DFT-r2SCAN run on tetragonal cesium praseodymium nitride (Cs3PrN2) (P-421m, No. 113) (remark: 4f moments left out) finished: net magnetization = 0.00 μ_B/atom
DFT-r2SCAN run on HfMnNiZn2Ge4 (Amm2) (remark: the magnetic order is undecided) finished: net magnetization = 0.19 μ_B/atom
r2SCAN+U run on tetragonal nickel manganese oxide (NiMn2O6) (P42/mnm, No. 136) finished: net magnetization = 0.00 μ_B/atom
DFT-r2SCAN run on orthorhombic BeB2N2 (Pnnm, No. 58) finished: net magnetization = 0.00 μ_B/atom
r2SCAN+rVV10 run on tetragonal beryllium phosphide (Be3P2) (I-42d, No. 122) finished: net magnetization = 0.00 μ_B/atom
DFT-r2SCAN run on orthorhombic W-Ru compound WRu4 (Cmcm, No. 63) finished: net magnetization = 0.00 μ_B/atom
DFT-r2SCAN run on monoclinic barium strontium aluminum nitride (Ba2SrAl2N4) (P2/c, No. 13) finished: net magnetization = 0.00 μ_B/atom
r2SCAN+rVV10 run on orthorhombic TiLaSbS6 (Cmc21, No. 36) finished: net magnetization = 0.00 μ_B/atom
DFT-r2SCAN run on IrB (P-6m2) finished: net magnetization = 0.00 μ_B/atom
DFT-r2SCAN run on WMnCo2 (P3m1) finished: net magnetization = 0.00 μ_B/atom
DFT-r2SCAN run on ScW4B (P4/nmm) finished: net magnetization = 0.00 μ_B/atom
DFT-r2SCAN run on ZnZrN2 (I41/amd) finished: net magnetization = 0.00 μ_B/atom
r2SCAN+rVV10 run on monoclinic Ru3S5F2 (P21, No. 4) finished: net magnetization = 0.00 μ_B/atom
DFT-r2SCAN run on tetragonal Fe-Co-Cu-Be compound FeCoCu2Be3 (I4mm, No. 107) (remark: the magnetic order is undecided) finished: net magnetization = 0.60 μ_B/atom
r2SCAN+rVV10 run on Nb3Te5 (C2/m) finished: net magnetization = 0.00 μ_B/atom
DFT-r2SCAN run on hexagonal Zr-Mn-Au compound Zr2Mn3Au (P63/mmc, No. 194) finished: net magnetization = 1.29 μ_B/atom
r2SCAN+U run on Mg7MnV6O14 (R-3) finished: net magnetization = 0.00 μ_B/atom
r2SCAN+U run on hexagonal iron scandium oxide (FeSc3O6) (P-6m2, No. 187) finished: net magnetization = 0.00 μ_B/atom
DFT-r2SCAN run on orthorhombic silver platinum gold oxide (AgPtAuO2) (Cmc21, No. 36) finished: net magnetization = 0.00 μ_B/atom
r2SCAN+U+rVV10 run on tetragonal TiGa2O4Se (I4/mmm, No. 139) finished: net magnetization = 0.00 μ_B/atom
r2SCAN+U run on monoclinic sodium silver chromium oxide (Na2AgCr2O8) (P21/c, No. 14) finished: net magnetization = 0.00 μ_B/atom
DFT-r2SCAN run on orthorhombic niobium silicide (Nb5Si2) (Cmce, No. 64) finished: net magnetization = 0.00 μ_B/atom
DFT-r2SCAN run on rhombohedral Fe-Co-Al compound Fe3Co2Al3 (R3m, No. 160) finished: net magnetization = 0.00 μ_B/atom
DFT-r2SCAN run on tetragonal strontium zinc telluride (SrZnTe2) (P42/mmc, No. 131) finished: net magnetization = 0.00 μ_B/atom
DFT-r2SCAN run on TlCuFe2Se2S2 (P2) finished: net magnetization = 0.00 μ_B/atom
DFT-r2SCAN run on Nb7Ge3 (P63/mmc) finished: net magnetization = 0.00 μ_B/atom
r2SCAN+U run on monoclinic zinc iron oxide (Zn7Fe22O40) (Cm, No. 8) finished: net magnetization = 0.43 μ_B/atom
DFT-PBEsol run on tetragonal scandium vanadium cobalt antimonide (Sc2V5Co6Sb7) (I-4m2, No. 119) (remark: the magnetic order is undecided) finished: net magnetization = 0.18 μ_B/atom
r2SCAN+rVV10 run on monoclinic silver gold sulfide (AgAuS) (P21/m, No. 11) finished: net magnetization = 0.00 μ_B/atom
r2SCAN+U run on monoclinic Mn5SiO12 (C2/m, No. 12) (remark: the magnetic order is undecided) finished: net magnetization = 0.17 μ_B/atom
r2SCAN+U run on orthorhombic copper gold chromium oxide (CuAuCrO5) (Pnma, No. 62) finished: net magnetization = 0.00 μ_B/atom
DFT-r2SCAN run on orthorhombic AlRhNiMn4Ge (Pmm2, No. 25) finished: net magnetization = 0.01 μ_B/atom